First-principles data

1. hydroxylated (-111) surface of monoclinic HfO₂ with 2.3 terminal OH/nm² and 2.3 bridging OH/nm², band of the bend of OH bonded to two Hf (mixed with the antisymmetric Hf-O stretch of O bonded to three Hf; the 3rd highest in wavenumber of 5 such; one mode per cell) at the reacting site after the step O-HfCl3* + H2O → O-HfCl2(OH)* + HCl (earlier: HfCl4 binds at O-H and loses Cl as HCl), cell covering 1.3 square nanometres: r²SCAN+rVV10 (remark: not checked against measurements; the product may have lower forms) I_IR per cell (E ⊥ surface) 0.0 km/mol